DFT results

Pt4Ni4Pd3Si5 (Pm, #6), applied [010]–[001] shear of +2.25% by PET-OMat-S (machine-learned potential) → E(ε) − E(0) 1.430 meV atom⁻¹, shear stress τ 1.443 GPa
SnGe5Si10 (P1), -1.2% uniaxial strain along [010] by GFN1-xTB (tight binding) → E(ε) − E(0) 1.137 meV atom⁻¹, uniaxial tensile stress (negative in compression) -1.310 GPa
zinc-blende gallium(III) nitride, [001] axis strained uniaxially by +1.6% by PET-OMAD-S (machine-learned potential) → E(ε) − E(0) 1.477 meV atom⁻¹, uniaxial tensile stress (negative in compression) 2.689 GPa
Ruddlesden-Popper strontium orthostannate (I4/mmm, #139), +1.5% biaxial strain parallel to (001), zero out-of-plane strain by PET-MAD-S 1.6 (machine-learned potential) → E(ε) − E(0) 5.416 meV atom⁻¹, mean in-plane stress (negative in compression) 3.736 GPa
ordered Ge0.125Si0.875 (P-4m2, #115), under biaxial strain of -3% in the (001) plane by Tersoff (force field) → E(ε) − E(0) 16.75 meV atom⁻¹, mean in-plane stress (negative in compression) -4.456 GPa
ilmenite-type MnSnO3 (R-3), -0.75% biaxial strain in the (0001) plane by SevenNet-l3i5 (machine-learned potential) → E(ε) − E(0) 1.243 meV atom⁻¹, mean in-plane stress (negative in compression) -2.122 GPa
ZnSiN2 (R3m), +2.4% biaxial strain in the (0001) plane by LDA → E(ε) − E(0) 15.26 meV atom⁻¹, mean in-plane stress (negative in compression) 9.600 GPa
SnPb3Se4 (Cmmm, #65), under biaxial strain of +1.5% in the (001) plane by GGA-PBE → E(ε) − E(0) 3.074 meV atom⁻¹, mean in-plane stress (negative in compression) 1.216 GPa
ordered Sn0.5Si0.5O2 (Cmmm, #65), +1.5% biaxial strain parallel to (010), zero out-of-plane strain by PET-MAD-S 1.6 (machine-learned potential) → E(ε) − E(0) 10.38 meV atom⁻¹, mean in-plane stress (negative in compression) 10.86 GPa
titania(B) (C2/m, #12), +2.4% biaxial strain parallel to (001), zero out-of-plane strain by GFN1-xTB (tight binding) → E(ε) − E(0) 12.08 meV atom⁻¹, mean in-plane stress (negative in compression) 7.103 GPa
Ta2Nb2WC5 (R-3m, #166), under biaxial strain of +2% in the (0001) plane by r²SCAN → E(ε) − E(0) 15.96 meV atom⁻¹, mean in-plane stress (negative in compression) 11.64 GPa
CoCu3 (Pmmm, #47), under biaxial strain of +1% in the (001) plane by MEAM (force field) → E(ε) − E(0) 1.886 meV atom⁻¹, mean in-plane stress (negative in compression) 2.626 GPa
cubic LAO (Pm-3m, #221), under biaxial strain of +1% in the (001) plane by revPBE+D3(BJ) → E(ε) − E(0) 2.518 meV atom⁻¹, mean in-plane stress (negative in compression) 3.666 GPa
2H-WSe2 (P63/mmc), -3.6% biaxial strain in the (0001) plane, other dimensions held by PBE+D3(BJ) → E(ε) − E(0) 41.67 meV atom⁻¹, mean in-plane stress (negative in compression) -10.12 GPa
CuInSSe (I212121, #24), under biaxial strain of -3% in the (001) plane by LDA → E(ε) − E(0) 9.779 meV atom⁻¹, mean in-plane stress (negative in compression) -2.397 GPa
Sc3InN4 (Cmmm), -2% uniaxial strain along [001] by SevenNet-0 (machine-learned potential) → E(ε) − E(0) 3.905 meV atom⁻¹, uniaxial tensile stress (negative in compression) -5.345 GPa
GaAlSbBi (P3m1), +1.5% biaxial strain in the (0001) plane by WC → E(ε) − E(0) 4.240 meV atom⁻¹, mean in-plane stress (negative in compression) 1.515 GPa
ordered Cd0.5Zn0.5Se (R3m, #160), +2% biaxial strain parallel to (0001), zero out-of-plane strain by PET-OMAD-S+D3(BJ) (machine-learned potential) → E(ε) − E(0) 7.878 meV atom⁻¹, mean in-plane stress (negative in compression) 2.473 GPa
ordered Mg0.5Hg0.5Se (Pm, #6), +1% biaxial strain parallel to (001), zero out-of-plane strain by PET-OMat-S+D3(BJ) (machine-learned potential) → E(ε) − E(0) 1.852 meV atom⁻¹, mean in-plane stress (negative in compression) 1.046 GPa
Ga6AsN5 (P31m, #157), under biaxial strain of +1.2% in the (0001) plane by MACE-MPA-0+D3(BJ) (machine-learned potential) → E(ε) − E(0) 2.817 meV atom⁻¹, mean in-plane stress (negative in compression) 2.827 GPa
Cd2AsBr, freestanding sheet, uniaxial strain εyy = +0.8%, y in-plane and ⊥ shortest lattice vector by GGA-PBE (remark: doubtful: the k-mesh, or the interpolation on it, may be too coarse) → E(ε) − E(0) -0.119 meV atom⁻¹, σ2D (uniaxial, tensile positive) 0.085 N/m
SnSi5Ge6 (C2, #5), [010] axis strained uniaxially by +3% by GGA-PBEsol → E(ε) − E(0) 6.211 meV atom⁻¹, uniaxial tensile stress (negative in compression) 3.049 GPa
oP10-iron tetraboride, under biaxial strain of -0.8% in the (100) plane by PET-MAD-S 1.6 (machine-learned potential) → E(ε) − E(0) 1.691 meV atom⁻¹, mean in-plane stress (negative in compression) -4.914 GPa
Ga2Al2PAs3 (P-4m2, #115), under biaxial strain of +0.5% in the (001) plane by PET-OMAD-S (machine-learned potential) → E(ε) − E(0) 0.354 meV atom⁻¹, mean in-plane stress (negative in compression) 0.509 GPa
α-quartz silicon dioxide (P3221, #154), under biaxial strain of -2.4% in the (0001) plane by GGA-PBE → E(ε) − E(0) 4.728 meV atom⁻¹, mean in-plane stress (negative in compression) -2.068 GPa
ordered Si0.5Sn0.25Ge0.25 (P31m, #157), -3% biaxial strain parallel to (0001), zero out-of-plane strain by r²SCAN → E(ε) − E(0) 27.60 meV atom⁻¹, mean in-plane stress (negative in compression) -6.541 GPa
Bi3Sb3SeS2Te6, freestanding sheet, +1.6% in-plane biaxial strain by PBE+D3(BJ) → E(ε) − E(0) 3.885 meV atom⁻¹, average in-plane stress (tensile positive) 1.224 N/m
ordered Ge0.5Si0.5O2 (C2, #5), under biaxial strain of -1% in the (001) plane by rigid-ion Morse (force field) → E(ε) − E(0) 1.234 meV atom⁻¹, mean in-plane stress (negative in compression) -1.070 GPa
PAsO4 (Pnma), -1% biaxial strain in the (100) plane by rev-vdW-DF2 → E(ε) − E(0) 1.382 meV atom⁻¹, mean in-plane stress (negative in compression) -1.504 GPa
tetragonal cesium lead triiodide, +2% biaxial strain parallel to (001), zero out-of-plane strain by PET-MAD-S 1.6+D3(BJ) (machine-learned potential) → E(ε) − E(0) 4.262 meV atom⁻¹, mean in-plane stress (negative in compression) 0.668 GPa
NbSn2S3Se3 (P3m1, #156), under biaxial strain of -3% in the (0001) plane by r2SCAN+rVV10 (remark: doubtful: it includes the strain energy of another functional's geometry) → E(ε) − E(0) 31.25 meV atom⁻¹
W2Mo2S7Se (P3m1), -1% biaxial strain in the (0001) plane by MACE-MPA-0+D3(BJ) (machine-learned potential) → E(ε) − E(0) 3.708 meV atom⁻¹, mean in-plane stress (negative in compression) -3.360 GPa